DFT results

Hf2GaC in R-3m
functional: PBEsol
remark: without LO-TO splitting
highest phonon wavenumber at q = 0 (without LO–TO splitting): 606 cm-1

CaGa2Sn in Pnma
functional: PET-OMAD-S (machine-learned potential)
remark: without LO-TO splitting
highest phonon wavenumber at q = 0 (without LO–TO splitting): 232 cm-1